Simulation summary

Mo2C (space group Pbcn), K on Mo's site, rich limits set by the pure elements or spontaneous vacancies, ignoring other compounds; optB86b-vdW on r2SCAN geometries (remark: not checked against measurements); solution energy (Mo-rich, K from bulk K): 5.67 eV; solution energy (C-rich, K from bulk K): 5.39 eV
VN (space group P-6m2, No. 187), substitutional La on the vanadium site, chemical potentials bounded by the elemental phases or spontaneous vacancy formation, competing compounds not considered; DFT-r2SCAN (remark: not checked against measurements); solution energy (V-rich, La from bulk La): 7.62 eV; solution energy (N-rich, La from bulk La): 4.91 eV
CoSi2 (space group Fm-3m, No. 225), substitutional Rh on the Si site; optB86b-vdW on r2SCAN geometries (remark: not checked against measurements); solution energy (against bulk Rh and bulk Si): 0.75 eV
HfC (space group Fm-3m), Co on Hf's site, rich limits set by the pure elements or spontaneous vacancies, ignoring other compounds; PBEsol on r2SCAN geometries (remark: not checked against measurements); solution energy (Hf-rich, Co from bulk Co): 4.77 eV; solution energy (C-rich, Co from bulk Co): 3.55 eV
Mo3Si (space group Pm-3n, No. 223), substitutional K on the Si site, chemical potentials bounded by the elemental phases or spontaneous vacancy formation, competing compounds not considered; DFT-r2SCAN (remark: not checked against measurements); solution energy (Mo-rich, K from bulk K): 7.85 eV; solution energy (Si-rich, K from bulk K): 9.17 eV
AlIr (space group Pm-3m, No. 221), Br interstitial, energetically most favorable site, Br supplied by HBr precursor, H2 given off; r2SCAN+rVV10 on rescaled r2SCAN geometries (remark: not checked against measurements; the real crystal is probably full of vacancies, unlike this ideal one; the small cell strains the interstitial, raising its energy); solution energy (without zero-point energy): 11.55 eV; solution energy (with zero-point energy from r2SCAN): 11.57 eV
W2C (space group P-31m), Y on W's site; PBEsol on r2SCAN geometries (remark: not checked against measurements); solution energy (against bulk Y and bulk W): 0.24 eV
MoP (space group P-6m2, No. 187), substitutional Fe on the Mo site, chemical potentials bounded by the elemental phases or spontaneous vacancy formation, competing compounds not considered; DFT-r2SCAN (remark: not checked against measurements); solution energy (Mo-rich, Fe from bulk Fe): 1.41 eV; solution energy (P-rich, Fe from bulk Fe): 0.00 eV
Al2Pt (space group Fm-3m, No. 225), substitutional Rh on the Pt site; DFT-r2SCAN (remark: not checked against measurements); solution energy (against bulk Rh and bulk Pt): 0.81 eV
NbAl3 (space group I4/mmm), Ta on Nb's site, rich limits set by the pure elements or spontaneous vacancies, ignoring other compounds; PBEsol on r2SCAN geometries (remark: not checked against measurements); solution energy (Nb-rich, Ta from bulk Ta): 0.41 eV; solution energy (Al-rich, Ta from bulk Ta): -1.29 eV
TiRu (space group Pm-3m, No. 221), substitutional Ga on the Ti site, chemical potentials bounded by the elemental phases or spontaneous vacancy formation, competing compounds not considered; RPBE on r2SCAN geometries (remark: not checked against measurements); solution energy (Ru-rich, Ga from bulk Ga): -1.24 eV; solution energy (Ti-rich, Ga from bulk Ga): 0.25 eV
TaN (space group P-6m2, No. 187), substitutional Ga on the Ta site; optB86b-vdW on r2SCAN geometries (remark: not checked against measurements); solution energy (against bulk Ga and bulk Ta): 4.03 eV